DFT results

the RPA on a reaction (on r2SCAN's orbitals, with some energies from r2SCAN) predicts that RhIrPt (P3̄m1) (reaction: uptake_O2) (remark: from its rivals) has an energy given off on taking up O2 by the RPA of 2.40 eV per molecule.